Calculated properties

Crystal & Space group & System & Method & Density of states within about 0.4 eV of the Fermi energy [states/eV per atom] \\
\hline
TaSiC2 & P63mc & In substituting for Ta, 1 in 8 & r²SCAN & 0.299 \\